Calculated properties

According to r²SCAN, the (100) surface of MnGa3 (P42/mnm) (ending in half a plane of Ga over Mn) has an on-site magnetic moment μ of the outermost Mn atoms of 3.78 μ_B. According to r²SCAN+U, the (100) surface of Sr3Ti2VO9 (C2/m) (ending in half a plane of O over SrTi) has an on-site magnetic moment μ of the outermost V atoms of 0.71 μ_B. According to r²SCAN+rVV10, the (100) surface of Ag2FeSnSe4 (Pmn21) (ending in half a plane of Ag2Se2 over FeSnSe2) has an on-site magnetic moment μ of the outermost Fe atoms of 3.41 μ_B. At the r²SCAN level, the plutonium monosilicide(001) surface (Pnma) (PuSi-terminated, with PuSi beneath) shows an on-site magnetic moment μ of the outermost Pu atoms of 5.24 μ_B.